AlNaSe2 (I-42d) / DFT (PBEsol) / CBM effective mass 0.21 m_0
Bi3AgNi4Ca2 (P-4m2) / DFT (LDA) (remark: doubtful: it includes the strain energy of another functional's geometry) / formation energy per atom -0.25 eV atom⁻¹